Task: estimate the r2SCAN molecular dynamics result for one impact of a neutral 15 eV Ar atom on F-terminated Si(100)-(2×1) (one F per dimer atom) (incident along the normal, on a line that passes 1.31 Å from Si 2.5 Å below the top and 0.63 Å from Si 3.9 Å below the top, slab at 0 K, depths below the host's highest atom, negative above it) (remark: one trajectory, not a mean).
Answer: kinetic energy of the projectile (at 1.3 fs) 15.02 eV, kinetic energy of the projectile (at 8.9 fs) 14.95 eV, kinetic energy of the projectile (at 16.6 fs) 14.57 eV, kinetic energy of the projectile (at 24.4 fs) 13.81 eV, kinetic energy of the projectile (at 32.5 fs) 13.47 eV and kinetic energy of the projectile (at 40.5 fs) 13.29 eV

Task: estimate the r2SCAN molecular dynamics result for one impact of a neutral 6.8 eV Xe atom on pristine Pt(111) (incidence angle 30° from the surface normal, impact parameters 2.00 and 1.15 Å to two top-layer Pt atoms, slab at 0 K, depth measured from the topmost host atom, positive inward) (remark: one trajectory, not a mean).
Answer: kinetic energy of the projectile (at 160.7 fs) 2.44 eV, kinetic energy of the projectile (at 190.7 fs) 2.91 eV, kinetic energy of the projectile (at 220.7 fs) 3.01 eV, kinetic energy of the projectile (at 280.7 fs) 2.95 eV and kinetic energy of the projectile (at 310.7 fs) 2.92 eV